Calculated properties

α-N4Si3 [P31c], Li on the Si site (Li_Si), Wyckoff 6c, CN = 4 (N), d_avg = 1.74 Å by DD-RSH-CAM → trap level Et − Ev (0/1−) 1.67 eV, trap depth Ec − Et (0/1−) 5.58 eV, trap level Et − Ev (1−/3−) 3.41 eV, trap depth Ec − Et (1−/3−) 3.84 eV
indium adatom on free-standing single-layer 1T-HfS2 by r2SCAN+rVV10 + SOC (remark: a shallow level, mostly set by the cell's size; depends on the cell's size; such values missed their lab check) → trap level Et − Ev (1+/0) 1.33 eV, trap depth Ec − Et (1+/0) 0.24 eV, defect level ε(+1/0) with respect to the vacuum level -5.31 eV
c-Si, Br on a lattice site (Br_Si) by G0W0@r2SCAN + r2SCAN relaxation energies (remark: not converged with the cell's size; not checked against measurements) → trap level Et − Ev (1+/0) 0.99 eV
WS2 (2H, freestanding monolayer, 2% biaxial compression) with S in place of one W atom by r2SCAN+rVV10 (remark: such values missed their lab check) → trap level Et − Ev (1+/0) 0.06 eV, trap depth Ec − Et (1+/0) 2.05 eV, defect level ε(+1/0) with respect to the vacuum level -5.81 eV, trap level Et − Ev (0/1−) 1.38 eV, trap depth Ec − Et (0/1−) 0.72 eV, defect level ε(0/-1) with respect to the vacuum level -4.48 eV
alpha-quartz SiO2 [P3221], interstitial O, net spin 1 μB at charge -1 and 0 μB at charge -2, in a metastable form at charge -2 by DFT-r2SCAN (remark: this method missed its lab check) → trap level Et − Ev (1−/2−) 3.95 eV, trap depth Ec − Et (1−/2−) 2.66 eV
ordered Hf0.5Zr0.5O2 [Cmmm], La on the Hf site (La_Hf) by DFT-HSE06 (remark: less sure for a partly filled d or f shell; a lower state may be missing; a charge may not be stable; the host's gap may be too narrow; not checked against measurements) → trap level Et − Ev (0/1−) 0.40 eV, trap depth Ec − Et (0/1−) 4.92 eV
monoclinic HfO2 [P21/c], Cu at an interstitial site (Cu_i), most stable geometry for each charge state by DD-r2SCAN (remark: not checked against measurements) → trap level Et − Ev (2+/1+) 3.05 eV, rate of change with pressure of ET − EV for the (+2/+1) level -5 meV/GPa, pressure derivative of the (+2/+1) level depth below the conduction-band minimum 12 meV/GPa
ZrNCl (β form, freestanding monolayer) with N in place of one Cl atom by rev-vdW-DF2 (remark: such values missed their lab check) → trap level Et − Ev (2+/1+) -0.24 eV, trap depth Ec − Et (2+/1+) 2.15 eV, defect level ε(+2/+1) with respect to the vacuum level -7.12 eV, trap level Et − Ev (1+/0) 0.68 eV, trap depth Ec − Et (1+/0) 1.23 eV, defect level ε(+1/0) with respect to the vacuum level -6.20 eV
rhombohedral FOY [R-3m], C at an interstitial site (C_i) by r2SCAN with HSE06 band edges (remark: a lower state may be missing; an unsure finite-size correction; the host's gap may be too narrow) → trap level Et − Ev (4+/2+) 2.53 eV, trap depth Ec − Et (4+/2+) 4.11 eV
rutile GeO2 [P42/mnm], Zn on Ge's site, in its lowest form at each charge by DFT-r2SCAN (remark: not checked against measurements) → trap level Et − Ev (1−/2−) 0.61 eV, rate of change with pressure of ET − EV for the (-1/-2) level 15 meV/GPa, pressure derivative of the (-1/-2) level depth below the conduction-band minimum 37 meV/GPa
Al2MgO4 spinel [Fd-3m], Mo on the Mg site (Mo_Mg) by r2SCAN with HSE06 band edges (remark: less sure for a partly filled d or f shell; a charge may not be stable; the host's gap may be too narrow) → trap level Et − Ev (1−/2−) 7.05 eV, trap depth Ec − Et (1−/2−) 0.13 eV
wurtzite OZn, Au on the Zn site (Au_Zn) by DFT-HSE06 (remark: spin-orbit coupling matters here, and is left out; less sure for a partly filled d or f shell; the host's gap may be too narrow) → trap level Et − Ev (1+/0) 0.61 eV, trap depth Ec − Et (1+/0) 1.93 eV, trap level Et − Ev (0/1−) 1.53 eV, trap depth Ec − Et (0/1−) 1.01 eV [observed: OZn (P63mc): defect level above the valence band = 450 meV (for Au, acceptor, approximate), defect level above the valence band = 450 meV (for Au, acceptor, on Zn site)]